HSE06 predicts that the (0001) surface of HgP2 in P63/mmc (ending in half a plane of Hg over P, from the bulk band edges) has an electron affinity (EA) of 4.42 eV. HSE06 predicts that the (10-10) surface of Cs3W2Cl9 in P63/mmc (ending in half a plane of CsCl over 2 Cl, CsW, Cl, 2 Cl, Cl, CsW, 2 Cl, CsCl and 2 Cl, from the bulk band edges) has an electron affinity (EA) of 1.91 eV. HSE06 predicts that orthorhombic Ag₂SnGeS₄ (010) in Pmn2₁ (outermost layer 2 S, subsurface 2 Ag, from the bulk band edges) has an electron affinity (EA) of 3.72 eV. r2SCAN gives triclinic Nd₂Mn₃Sb₄S₁₂ (001) in P-1 (outermost layer Sb, subsurface S, from the bulk band edges) (remark: 4f levels left out) an electron affinity (EA) of 3.03 eV. r2SCAN gives the (10-11) surface of MgBe2N2 in P-3m1 (ending in Be over N, from the bulk band edges) an electron affinity (EA) of -0.74 eV. r2SCAN gives the (110) surface of M-type LuTaO4 in C2/c (ending in LuO over O, from the bulk band edges) an electron affinity (EA) of 1.25 eV. r2SCAN gives monoclinic La₁₁Y₅O₂₄ (011) in C2 (outermost layer 3 O, subsurface 3 O and 6 O, from the bulk band edges) an electron affinity (EA) of 1.75 eV. HSE06 gives the (100) surface of Ca3AsN in Pnma (ending in Ca over CaAsN, from the bulk band edges) an electron affinity (EA) of 0.40 eV.